First-principles data

r2SCAN+U run on Mn2HF3 (P2/m) finished: volume = 12.3 Å³/atom
r2SCAN+rVV10 run on (001) Be2ClF7 surface (Cc, no. 9) finished: surface energy = 0.47 J/m2
r2SCAN+rVV10 run on MgGa2Te4 (P-42m, no. 111) finished: shear modulus = 17 GPa, Young's modulus = 44 GPa
r2SCAN meta-GGA run on NaDyF4 (P3, no. 143) finished: formation energy = -4.05 eV/atom